DFT results

[r²SCAN ΔSCF on r²SCAN+rVV10 geometries] adsorbate-free Ti (0001) facet, Si atom (in C4H10NSi; bonded to N and 2 C, and to 2 Ti of the surface) of reacted SiMe2(NMe2)2 (split into C4H10NSi (on Ti), 2 × H (on Ti) and C2H6N (on Ti)), coverage 0.84 per nm² (remark: its lab check passed, but had no case like this; other products may be lower): core-level Si 2p3/2 binding energy (from the Fermi level, calibrated to one measured line) = 100.15 eV
[HSE06 ΔSCF on r²SCAN+rVV10 geometries] bare m-HfO2(-111) surface, Si atom (in Cl2Si; bonded to 2 Cl, and to 2 O of the surface) of the adsorbed product of the step SiCl3* → SiCl2* + Cl* (earlier: Si2Cl6 dissociates at its bond to SiCl3; SiCl3 = trichlorosilyl), coverage 0.76 per nm² (remark: its lab check passed, but had no case like this; the product may have lower forms): core-level Si 2p3/2 binding energy (from the vacuum level of the adsorbate-free surface, calibrated to one measured line) = 108.38 eV
[HSE06 ΔSCF on r²SCAN+rVV10 geometries] amorphous SiO2 bearing 4.1 silicon-bound CH3 groups per square nanometer, surface Si atom (bonded to 4 O; 3.1 Å below the adsorbate-free surface's top heavy atom) beside reacted Hf(OiPr)4 (split into C9H21HfO3 (on O) and C3H7O (on Si)), coverage 0.34 per nm² (remark: its lab check passed, but had no case like this; one small patch, and a learned potential made the glass; other products may be lower): core-level Si 2p3/2 binding energy (from the vacuum level of the adsorbate-free surface, calibrated to one measured line) = 108.17 eV, core-level Si 2p3/2 binding-energy shift (relative to the substrate's own line) = 0.06 eV
[PBEsol ΔSCF on r²SCAN+rVV10 geometries] bare (10-10) face of beta-Si3N4, surface Si atom (bonded to 3 N, and to F of the adsorbate; 0.4 Å above the adsorbate-free surface's top heavy atom; one of 2 alike) beside reacted WF6 (split into F4W (on N) and 2 × F (on Si)), coverage 0.76 per nm² (remark: its lab check passed, but had no case like this; other products may be lower): core-level Si 2p3/2 binding energy (from the vacuum level of the adsorbate-free surface, calibrated to one measured line) = 108.25 eV, core-level Si 2p3/2 binding-energy shift (relative to the substrate's own line) = 0.98 eV
[PBEsol ΔSCF on r²SCAN+rVV10 geometries] bare, unpassivated (110) GaAs, Si atom (in Cl3Si; bonded to 3 Cl, and to As of the surface) of the adsorbed product of the step Si2Cl6 → SiCl3* + SiCl3* (SiCl3 = trichlorosilyl), coverage 0.74 per nm² (remark: its lab check passed, but had no case like this; the product may have lower forms): core-level Si 2p3/2 binding energy (from the vacuum level of the adsorbate-free surface, calibrated to one measured line) = 107.58 eV
[r²SCAN ΔSCF on r²SCAN+rVV10 geometries] chlorine-passivated Si(100)-2×1 surface with a single Cl on every dimer atom, surface Si atom (bonded to Cl and 2 Si, and to B of the adsorbate; 1.8 Å below the adsorbate-free surface's top heavy atom) beside reacted BH3 (inserted into a surface Si-Si bond), coverage 0.85 per nm² (remark: its lab check passed, but had no case like this; other products may be lower): core-level Si 2p3/2 binding energy (from the vacuum level of the adsorbate-free surface, calibrated to one measured line) = 106.75 eV, core-level Si 2p3/2 binding-energy shift (relative to the substrate's own line) = 1.83 eV, initial-state part of the Si 2p3/2 shift (relative to the substrate's own line) = 1.41 eV, final-state (screening) part of the Si 2p3/2 shift (relative to the substrate's own line) = 0.42 eV
[RPBE ΔSCF on r²SCAN+rVV10 geometries] bare, unpassivated NiSi(010) (space group No. 62, Pnma setting, b shortest), surface Si atom (bonded to 4 Ni and Si, and to Br of the adsorbate; 0.1 Å above the adsorbate-free surface's top heavy atom; one of 2 alike) beside reacted TiBr4 (split into Br3Ti (on Ni and Si) and Br (on Si)), coverage 0.89 per nm² (remark: its lab check passed, but had no case like this; the thin slab distorts; the surface is metastable, as it has a lower form; other products may be lower): core-level Si 2p3/2 binding energy (from the Fermi level, calibrated to one measured line) = 99.88 eV, core-level Si 2p3/2 binding-energy shift (relative to the substrate's own line) = 0.20 eV
[r²SCAN ΔSCF on r²SCAN+rVV10 geometries] hydroxylated wurtzite ZnO(10-10) with 3.0 terminal OH, 3.0 bridging OH and 3.0 H2O per nm², Si atom (in Cl5Si2; bonded to 2 Cl and Si, and to O of the surface) of the adsorbed product of the step O-H* + Si2Cl6 → O-Si(SiCl3)Cl2* + HCl (SiCl3 = trichlorosilyl), coverage 0.75 per nm² (remark: its lab check passed, but had no case like this; the product may have lower forms): core-level Si 2p3/2 binding energy (from the vacuum level of the adsorbate-free surface, calibrated to one measured line) = 107.03 eV
[r²SCAN ΔSCF on r²SCAN+rVV10 geometries] amorphous Al2O3 surface at a coverage of 7.2 OH per nm², Si atom (in a molecule with no bond to the surface; bonded to 3 H and N; one of 3 alike) of intact adsorbed trisilylamine, coverage 0.90 per nm² (remark: its lab check passed, but had no case like this; one small patch, and a learned potential made the glass; the surface is metastable, as it has a lower form): core-level Si 2p3/2 binding energy (from the vacuum level of the adsorbate-free surface, calibrated to one measured line) = 105.84 eV
[HSE06 ΔSCF on r²SCAN+rVV10 geometries] bare Ge(100), with buckled dimers (p(2×2)), Si atom (in Cl5Si2; bonded to 3 Cl and Si) of reacted Si2Cl6 (split into Cl5Si2 (on Ge) and Cl (on Ge)), coverage 0.78 per nm² (remark: its lab check passed, but had no case like this; other products may be lower): core-level Si 2p3/2 binding energy (from the vacuum level of the adsorbate-free surface, calibrated to one measured line) = 107.67 eV
[RPBE ΔSCF on r²SCAN+rVV10 geometries] bare CoSi2(111), ending in a Si-Co-Si trilayer, Si atom (in Br2Si; bonded to 2 Br, and to Co and Si of the surface) of reacted SiBr4 (split into Br2Si (on Co and Si) and 2 × Br (on Co and Si)), coverage 0.91 per nm² (remark: its lab check passed, but had no case like this; other products may be lower): core-level Si 2p3/2 binding energy (from the Fermi level, calibrated to one measured line) = 100.54 eV, core-level Si 2p3/2 binding-energy shift (relative to the substrate's own line) = 1.04 eV
[PBEsol ΔSCF on r²SCAN+rVV10 geometries] bare, unpassivated (100) TiN, Si atom (bonded to 4 Br, and to N of the surface) of intact adsorbed SiBr4, coverage 0.86 per nm² (remark: its lab check passed, but had no case like this; partly dissociated, with a bond stretched by over 18%; at best metastable, as a reacted form is lower): core-level Si 2p3/2 binding energy (from the Fermi level, calibrated to one measured line) = 100.93 eV